PBE gives trigonal Cd6Te5Se (P31m, No. 157) a bulk modulus of 37 GPa. HSE06@PBE gives the trigonal MgCd2SeTe2(11-20) surface (P3m1, No. 156) (9.1 Å thick film) an electron affinity of 3.64 eV.